Computed values

Q: What does HSE06 give for magnesium-doped wurtzite ZnO (50% of cation sites) with dopants only in alternate basal planes (Zn24Mg24O48 periodic cell, no epitaxial constraint, relaxed lattice) (remark: not checked against measurements)?
A: The open-circuit LA velocity along c, vL^D is 7.10 km s⁻¹.

Q: What does transition-state theory on HSE06-D3(BJ)//r2SCAN+rVV10 with a ωB97M-V cluster correction give for the etch step (*O)SiF3 + PF5(g) → *OPF4 + SiF4(g) (PF5 breaking the last Si-O back bond; once the site has reacted with 2 HF) on hydroxylated α-cristobalite SiO2(101) (4.9 OH/nm², single silanols) (computational cell spanning 1.63 nm² in the surface plane) (remark: r2SCAN+rVV10 missed its lab check on barriers)?
A: The log10 of the elementary-step rate per free surface site in s⁻¹ from the gas at p = 1 Torr and T = 25 °C is -27.6, the log10 of the elementary-step rate per free surface site in s⁻¹ from the gas at p = 1 Torr and T = 250 °C is -16.7, the log10 of the elementary-step rate per free surface site in s⁻¹ from the gas at p = 1 Torr and T = 600 °C is -10.7, the log10 of the forward rate constant (s⁻¹) at 25 °C, starting from the adsorbed reactant is -21.5, the log10 of the forward rate constant (s⁻¹) at 250 °C, starting from the adsorbed reactant is -8.6 and the log10 of the forward rate constant (s⁻¹) at 600 °C, starting from the adsorbed reactant is -1.7.